DFT results

Task: estimate the GGA-PBEsol result for an Ir_Al center in B2 AlNi (remark: not checked against measurements).
Answer: change in defect formation energy at -1.5% volumetric strain under hydrostatic deformation 29 meV, change in defect formation energy at +1.5% volumetric strain under hydrostatic deformation -24 meV, strain-induced change in formation energy, (001) biaxial strain of -2% -46 meV, strain-induced change in formation energy, (001) biaxial strain of +2% -85 meV, ΔEf at -1% strain under uniaxial stress along [100] -3 meV and ΔEf at +1% strain under uniaxial stress along [100] -10 meV